Simulation summary

- a 4-atom Cu cluster on bare TaC(100), lowest form found, unreacted with the surface: GGA-PBEsol (remark: the same calculation in r2SCAN+rVV10 missed its lab check) binding energy per atom against isolated adatoms (positive if bound) 0.72 eV, energy to detach one atom as an isolated adatom 0.94 eV, energy per atom relative to the bulk metal 0.74 eV, binding energy per atom against free atoms (positive if bound) 3.33 eV, energy to split into adsorbed clusters of 2 and 2 atoms 0.75 eV
- Mg4 cluster adsorbed on Si(111) with 1 ML H (H to top Si atom ratio of 1:1), lowest-energy structure found, unreacted with the surface: HSE06+D3(BJ)//r²SCAN+rVV10 (remark: the same calculation in r2SCAN+rVV10 missed its lab check; a larger cell may hold a lower, longer shape; rests on an intact structure that is metastable against reacting with the surface) binding energy per atom against isolated adatoms (positive if bound) 0.22 eV, binding energy per atom against free atoms (positive if bound) 0.52 eV, energy to split into adsorbed clusters of 2 and 2 atoms 0.38 eV
- a 6-atom In cluster on monolayer h-BN, lowest form found, unreacted with the surface: GGA-PBEsol (remark: the same calculation in r2SCAN+rVV10 missed its lab check) binding energy per atom against isolated adatoms (positive if bound) 1.54 eV, energy to detach one atom as an isolated adatom 2.52 eV, binding energy per atom against free atoms (positive if bound) 1.76 eV, energy to split into adsorbed clusters of 4 and 2 atoms 2.96 eV, energy to split into adsorbed clusters of 3 and 3 atoms 3.54 eV
- molybdenum cluster containing 5 atoms on alpha-cristobalite SiO2(101), single silanol density 4.9 per nm², lowest-energy structure found, unreacted with the surface: GGA-PBEsol (remark: the same calculation in r2SCAN+rVV10 missed its lab check; may include a change of the surface itself; rests on an intact structure that is metastable against reacting with the surface) binding energy per atom against isolated adatoms (positive if bound) 3.68 eV, energy to detach one atom as an isolated adatom 4.85 eV, energy per atom relative to the bulk metal 3.14 eV, binding energy per atom against free atoms (positive if bound) 3.98 eV, energy to split into adsorbed clusters of 3 and 2 atoms 4.88 eV
- adsorbed cobalt cluster of 5 atoms on single-layer WSe2, lowest-energy structure found, unreacted with the surface: r²SCAN+rVV10 (remark: this method missed its lab check; rests on an intact structure that is metastable against reacting with the surface) binding energy per atom against isolated adatoms (positive if bound) 0.89 eV, energy to detach one atom as an isolated adatom 1.40 eV, binding energy per atom against free atoms (positive if bound) 2.60 eV, energy to split into adsorbed clusters of 3 and 2 atoms 1.69 eV
- cluster of 2 Ru atoms on TiN(111) where the next N layer is replaced in full by F, putative global minimum, including any reaction with the surface: r²SCAN+rVV10 (remark: this method missed its lab check; it reacts with the surface, and a lower structure may well be missing; an idealized termination) binding energy per atom against isolated adatoms (positive if bound) 1.04 eV, energy per atom relative to the bulk metal 3.03 eV, binding energy per atom against free atoms (positive if bound) 3.64 eV
- cluster of 4 Ni atoms on Co(0001), lowest-energy structure found, unreacted with the surface: RPBE (remark: the same calculation in r2SCAN+rVV10 missed its lab check) binding energy per atom against isolated adatoms (positive if bound) 0.33 eV, energy to detach one atom as an isolated adatom 0.50 eV, energy per atom relative to the bulk metal 0.53 eV, binding energy per atom against free atoms (positive if bound) 3.60 eV, energy to split into adsorbed clusters of 2 and 2 atoms 0.76 eV
- cluster of 5 In atoms on W(110), lowest-energy structure found, unreacted with the surface: GGA-PBEsol (remark: the same calculation in r2SCAN+rVV10 missed its lab check) binding energy per atom against isolated adatoms (positive if bound) 0.25 eV, energy to detach one atom as an isolated adatom 0.32 eV, binding energy per atom against free atoms (positive if bound) 3.56 eV, energy to split into adsorbed clusters of 3 and 2 atoms 0.47 eV
- Pt_2 cluster on the clean ZrN(100) surface, lowest-energy structure found, unreacted with the surface: r²SCAN+rVV10 (remark: this method missed its lab check) binding energy per atom against isolated adatoms (positive if bound) 0.12 eV, energy to detach one atom as an isolated adatom 0.24 eV, energy per atom relative to the bulk metal 0.68 eV, binding energy per atom against free atoms (positive if bound) 5.43 eV
- cluster of 4 Ru atoms on Ti(0001), lowest-energy structure found, unreacted with the surface: GGA-PBEsol (remark: the same calculation in r2SCAN+rVV10 missed its lab check; includes a change of the slab's own moment; the program warned about an electronic state; the slab's magnetism may be an artefact) binding energy per atom against isolated adatoms (positive if bound) -0.07 eV, energy to detach one atom as an isolated adatom -0.06 eV
- a 3-atom Sb cluster on bare α-Al2O3(0001), lowest form found, unreacted with the surface: r²SCAN+rVV10 (remark: this method missed its lab check; the flat form isn't level) binding energy per atom against isolated adatoms (positive if bound) 1.28 eV, energy to detach one atom as an isolated adatom 1.82 eV, binding energy per atom against free atoms (positive if bound) 2.38 eV
- a 2-atom Pt cluster on Cu(100), lowest form found, unreacted with the surface: GGA-PBEsol (remark: the same calculation in r2SCAN+rVV10 missed its lab check) binding energy per atom against isolated adatoms (positive if bound) 0.15 eV, energy to detach one atom as an isolated adatom 0.30 eV, energy per atom relative to the bulk metal 0.68 eV
- cluster of 2 W atoms on Ru(0001), lowest-energy structure found, unreacted with the surface: RPBE (remark: the same calculation in r2SCAN+rVV10 missed its lab check) binding energy per atom against isolated adatoms (positive if bound) -0.12 eV, energy to detach one atom as an isolated adatom -0.24 eV, energy per atom relative to the bulk metal 1.46 eV, binding energy per atom against free atoms (positive if bound) 6.19 eV
- 2-atom Rh cluster on the bare α-MoO3(010) surface, lowest-energy structure found, unreacted with the surface: rev-vdW-DF2 (remark: the same calculation in r2SCAN+rVV10 missed its lab check) binding energy per atom against isolated adatoms (positive if bound) 0.29 eV, energy to detach one atom as an isolated adatom 0.58 eV, energy per atom relative to the bulk metal 2.06 eV, binding energy per atom against free atoms (positive if bound) 4.05 eV
- Ir_5 cluster on the clean RuO2(110) surface, lowest-energy structure found, unreacted with the surface: r²SCAN+rVV10 (remark: this method missed its lab check; rests on an intact structure that is metastable against reacting with the surface; the slab's magnetism may be an artefact) binding energy per atom against isolated adatoms (positive if bound) 1.83 eV, energy to detach one atom as an isolated adatom 2.50 eV, energy to split into adsorbed clusters of 3 and 2 atoms 4.11 eV
- Ir_3 cluster on the clean RuAl(110) surface, lowest-energy structure found, unreacted with the surface: GGA-PBEsol (remark: the same calculation in r2SCAN+rVV10 missed its lab check) binding energy per atom against isolated adatoms (positive if bound) 0.46 eV, energy to detach one atom as an isolated adatom 0.61 eV, energy per atom relative to the bulk metal 1.03 eV, binding energy per atom against free atoms (positive if bound) 7.35 eV
- Bi_4 cluster on graphene, lowest-energy structure found, unreacted with the surface: rev-vdW-DF2 (remark: the same calculation in r2SCAN+rVV10 missed its lab check) binding energy per atom against isolated adatoms (positive if bound) 2.18 eV, energy to detach one atom as an isolated adatom 3.58 eV, binding energy per atom against free atoms (positive if bound) 2.36 eV, energy to split into adsorbed clusters of 2 and 2 atoms 2.88 eV
- cluster of 2 Ag atoms on Al(111), lowest-energy structure found, unreacted with the surface: r²SCAN+rVV10 (remark: this method missed its lab check) binding energy per atom against isolated adatoms (positive if bound) 0.16 eV, energy to detach one atom as an isolated adatom 0.32 eV, energy per atom relative to the bulk metal 0.62 eV, binding energy per atom against free atoms (positive if bound) 2.55 eV
- a 3-atom Pt cluster on bare wurtzite ZnO(10-10), lowest form found, unreacted with the surface: rev-vdW-DF2 (remark: the same calculation in r2SCAN+rVV10 missed its lab check; rests on an intact structure that is metastable against reacting with the surface; the flat form isn't level) binding energy per atom against isolated adatoms (positive if bound) 1.03 eV, energy to detach one atom as an isolated adatom 2.06 eV, energy per atom relative to the bulk metal 1.85 eV
- a 3-atom Mn cluster on bare Ge(100), with buckled dimers (p(2×2)), lowest form found, including any reaction with the surface: r²SCAN+rVV10 (remark: this method missed its lab check; an atom lies within the surface; may include a change of the surface itself; it reacts with the surface, and a lower structure may well be missing) binding energy per atom against isolated adatoms (positive if bound) 0.20 eV
- Sb3 cluster adsorbed on the bare (100) surface of distorted cubic TaN, lowest-energy structure found, unreacted with the surface: RPBE (remark: the same calculation in r2SCAN+rVV10 missed its lab check; a soft, vacancy-free slab, unlike the real crystal) binding energy per atom against isolated adatoms (positive if bound) 0.53 eV, energy to detach one atom as an isolated adatom 0.61 eV, binding energy per atom against free atoms (positive if bound) 2.73 eV
- a 5-atom Ni cluster on Ta(110), lowest form found, unreacted with the surface: r²SCAN+rVV10 (remark: this method missed its lab check) binding energy per atom against isolated adatoms (positive if bound) 0.08 eV, energy to detach one atom as an isolated adatom 0.09 eV, energy per atom relative to the bulk metal -0.19 eV, binding energy per atom against free atoms (positive if bound) 5.04 eV, energy to split into adsorbed clusters of 3 and 2 atoms 0.13 eV
- cluster of 6 Cu atoms on Pt(111), lowest-energy structure found, unreacted with the surface: RPBE (remark: the same calculation in r2SCAN+rVV10 missed its lab check) binding energy per atom against isolated adatoms (positive if bound) 0.17 eV, energy to detach one atom as an isolated adatom 0.26 eV, energy per atom relative to the bulk metal 0.08 eV, binding energy per atom against free atoms (positive if bound) 2.96 eV, energy to split into adsorbed clusters of 4 and 2 atoms 0.48 eV, energy to split into adsorbed clusters of 3 and 3 atoms 0.40 eV
- Ag6 cluster adsorbed on the bare WC(0001) surface with W termination, lowest-energy structure found, unreacted with the surface: RPBE (remark: the same calculation in r2SCAN+rVV10 missed its lab check; a larger cell may hold a lower, longer shape) binding energy per atom against isolated adatoms (positive if bound) -0.01 eV, energy to detach one atom as an isolated adatom 0.01 eV, energy per atom relative to the bulk metal -0.15 eV, binding energy per atom against free atoms (positive if bound) 2.17 eV, energy to split into adsorbed clusters of 4 and 2 atoms 0.19 eV, energy to split into adsorbed clusters of 3 and 3 atoms 0.15 eV